Simulation summary

formula & system & functional & remark & mean bond length ⟨r⟩ of the stretching bonds [Å] \\
\hline
amorphous SiO2 with 4.1 OH per nm² & band of the symmetric Si-O stretch of O bonded to Mo and Si (mixed with the Si-O stretch of O bonded to Mo and Si; Mo-O stretch of O bonded to Mo and Si; one mode per cell) at the reacting site after the step O-H* + (O)2MoCl3* → (O)3MoCl2* + HCl (earlier: MoCl5 binds at O-H and loses Cl as HCl, then the grafted group loses Cl as HCl to another O-H), 1.5 nm² cell & rev-vdW-DF2 & one small patch, and a learned potential made the glass; the product may have lower forms & 1.648 \\